In dopant on the Al sublattice at the (21-30)-plane 180° domain wall in wurtzite AlN, stepped IDB* (a kink each 2½ cells), propagating through movement of those kinks, net defect charge 0, one defect in each 123 Å² of wall by HSE06 on r2SCAN+rVV10 geometries (remark: not checked against measurements) => ΔE‡ of the domain-wall step through the defect, easier direction 1.373 eV, Eb (wall step through the defect, harder direction) 1.383 eV, overall migration barrier of the domain wall past the defect in the easier direction 1.668 eV, Ea for domain-wall motion past the defect (overall, hard direction) 1.680 eV, energy barrier for moving the defect-free domain wall over the same wall area 1.497 eV
Zr in place of Hf at the 180° domain wall on (010) in polar orthorhombic (Pca21) Hf0.5Zr0.5O2, with the tetragonal pattern kept and the polar layers in register, cations ordered in planes that alternate along c, at -1% biaxial strain across the polar axis, charge 0, defect at (0, 0, 0) of the non-polar parent's cell, one defect per 53 Å² of wall, wall moving with oxygen staying in its cation tetrahedron by r2SCAN+rVV10 (remark: not checked against measurements) => ΔE‡ of the domain-wall step through the defect, easier direction 0.062 eV, Eb (wall step through the defect, harder direction) 0.100 eV, overall migration barrier of the domain wall past the defect in the easier direction 0.125 eV, Ea for domain-wall motion past the defect (overall, hard direction) 0.132 eV, energy barrier for moving the defect-free domain wall over the same wall area 0.097 eV